First-principles data

Q: What does r2SCAN ΔSCF give for an O atom (neighbours Zn at 1.88 Å (which has 3 O), Zn at 1.98 Å (4 O), Zn at 2.07 Å (4 O), In at 2.17 Å (6 O); 3.48 Å from the defect) at an O vacancy holding one H (charge -1; as H on metal; the missing O was bonded to 2 In and 2 Zn; nearest metals In at 1.7 Å, Zn at 1.9 Å, Zn at 2.0 Å, Zn at 2.6 Å and Zn at 3.3 Å) in a-InGaZnO (In:Ga:Zn = 1:1:2) (remark: not checked against measurements; a learned potential made the glass; it may ionize in a larger cell; metals trap two of the electrons, and in HSE06 such forms are almost never as stable as charge +1; includes a lasting rearrangement of the glass; without the cell's charged background, about 0.2 eV higher per unit of positive charge)?
A: The EB(O 1s) − ⟨EB(O 1s, defect-free film)⟩ is 0.16 eV.

Task: estimate the LAK ΔSCF on r2SCAN geometries result for a hydroxyl's O at interstitial H (charge +1) in a-InGaZnO4 (cooling rate 270 K/ps) (remark: a learned potential made the glass; without the cell's charged background, about 0.2 eV higher per unit of positive charge; some sites include a lasting rearrangement of the glass).
Answer: mean O 1s core-level binding-energy shift over 32 sites (relative to the O mean in the defect-free film) 1.70 eV, O 1s binding energy minus its mean over O atoms in the defect-free film, lowest of 32 sites 0.46 eV, maximum ΔEB(O 1s) over 32 sites, referenced to the mean for O in the defect-free film 2.60 eV, mean O 1s binding-energy shift of the 6 sites coordinated by 2 In and 1 Zn, referenced to the mean for O in the defect-free film 1.56 eV, mean O 1s binding-energy shift of the 4 sites coordinated by 1 In and 1 Ga, referenced to the mean for O in the defect-free film 1.88 eV and site-averaged O 1s CLS in 1 In + 1 Ga + 1 Zn coordination (6 sites, site BE minus mean O BE in the defect-free film) 1.91 eV